- a-SiO2 terminated by OH at an areal density of 4.1 nm⁻², band of the bend of CH bonded to two C and Hf (mixed with the C-C stretch of CH bonded to two C and Hf; antisymmetric deformation of CH3 bonded to N; the highest in wavenumber of 6 such; 3 modes per cell) at the reacting site before the step O-H* + (O)2Hf(C5H5)(NMe2)* → (O)3Hf(C5H5)* + HNMe2 (earlier: HfCp(NMe2)3 binds at O-H and loses NMe2 as HNMe2, then the grafted group loses NMe2 as HNMe2 to another O-H), computational cell 1.5 nm² in area: rev-vdW-DF2 (remark: not checked against measurements; one small patch, and a learned potential made the glass) integrated IR absorption intensity per cell, polarised along the surface normal 2.3 km/mol